DFT (r2SCAN) gives orthorhombic Co2Ru4NbMo in Pmm2 a volume of 13.4 Å³/atom.
r²SCAN+D3(BJ) gives hexagonal Sn3Se4Te2 in P-6m2 a volume of 28.5 Å³/atom.